First-principles data

Q: What does r²SCAN give for the C-on-Si substitutional center near the interface of SiO2 with the polar basal planes of 4H-SiC (2.3 Å into the amorphous SiO2 from interface 2, the C face, (000-1), of 4H-SiC against SiO2, at a site bonded to 4 O, Fermi level at the VBM of 4H-SiC, against graphite and Si) (remark: one site in one model; includes a wider rearrangement of the stack; not checked against measurements)?
A: The formation energy (charge 0) is 7.60 eV.

Task: estimate the HISS result for interstitial H near the interface of amorphous La2O3 on amorphous SiO2 (2.4 Å into the amorphous SiO2 from interface 1, bonded to 1 O at charge +1, bonded to 1 Si at charge -1, Fermi level at the VBM of amorphous La2O3, against H2 molecules) (remark: one site in one model; not checked against measurements).
Answer: formation energy (charge +1) -1.85 eV and formation energy (charge 0) 2.30 eV

Task: estimate the rev-vdW-DF2 result for atomic O adsorbed on Ru(10-15) precovered with 1.8 (Cp) per nm² (1.69 nm² cell) (remark: this method missed its lab check on clean surfaces).
Answer: formation energy (against H2O(g) and H2(g)) -0.90 eV

Task: estimate the RPBE//rev-vdW-DF2 result for Rh(CH3C(O)CHC(CH2)O)(acac) adsorbed on Rh(100) (acac: acetylacetonate) (remark: the same calculation in rev-vdW-DF2 missed its lab check).
Answer: formation energy (against Rh(s), CH4(g), H2O(g) and H2(g)) 13.55 eV

Q: What does r2SCAN+rVV10//rev-vdW-DF2 give for Al(C2H5)2 on η2-CuAl(001), Al/Cu termination, axes chosen so that b < c < a (remark: the same calculation in rev-vdW-DF2 missed its lab check)?
A: The formation energy (against Al(s), CH4(g) and H2(g)) is 2.10 eV.

Q: What does HISS give for the N_O substitutional defect near the SiO2/GaN interface, polar-face model (2.6 Å into the amorphous SiO2 from interface 2, the N face, (000-1), of GaN against SiO2, at a site bonded to 2 Si, Fermi level at the VBM of GaN, against N2 molecules and O2 molecules) (remark: one site in one model; includes a wider rearrangement of the stack; not checked against measurements)?
A: The formation energy (charge +3) is 2.12 eV.

Q: What does r2SCAN+rVV10//rev-vdW-DF2 give for RuF adsorbed on the Al/Ru-terminated RuAl(110) surface (remark: the same calculation in rev-vdW-DF2 missed its lab check; the slab's lower magnetic state isn't used)?
A: The formation energy (against Ru(s), HF(g) and H2(g)) is 0.42 eV.

Task: estimate the r2SCAN+rVV10//rev-vdW-DF2 result for Pt(cyclo[CH2CH2CHCHCH2CHCHCH]) adspecies on the (111) surface of platinum (remark: the same calculation in rev-vdW-DF2 missed its lab check).
Answer: formation energy (against Pt(s), CH4(g) and H2(g)) 7.36 eV

Task: estimate the optB88-vdW//rev-vdW-DF2 result for Al(C2H5)F adsorbed on Al-terminated D023-ZrAl3(110) (remark: the same calculation in rev-vdW-DF2 missed its lab check).
Answer: formation energy (against Al(s), CH4(g), HF(g) and H2(g)) -1.39 eV

Q: What does HISS give for interstitial O in amorphous In-Ga-Zn oxide (In:Ga:Zn = 1:2:1) (at a site where it rests at charge 0 as a peroxide ion, with O bonded to Ga at 1.91 Å, Zn at 1.94 Å, and O bonded to Ga at 1.87 Å, Fermi level at the conduction band minimum, against ½O2) (remark: a learned potential made the glass; not checked against measurements, and a related check on crystals missed; one site in one model; includes a lasting rearrangement of the glass)?
A: The formation energy (charge -2) is -2.44 eV.

Task: estimate the r²SCAN result for interstitial O in amorphous In-Zn-O with an In/Zn atomic ratio of 1/2 (site average, E_F at the conduction-band edge, referenced to ½O2) (remark: a learned potential made the glass; not checked against measurements, and a related check on crystals missed).
Answer: formation energy (charge -2) -0.53 eV

Task: estimate the RPBE//rev-vdW-DF2 result for SiHI adsorbate on RuSi(110) in the CsCl structure, terminated by both Ru and Si, carrying 14.4 preadsorbed Si per nm² (lateral cell area: 0.97 nm²) (remark: the same calculation in rev-vdW-DF2 missed its lab check on clean surfaces; the surface itself rearranges).
Answer: formation energy (against SiH4(g), HI(g) and H2(g)) -0.53 eV and change in adsorption energy from the clean surface (positive if weaker) 0.63 eV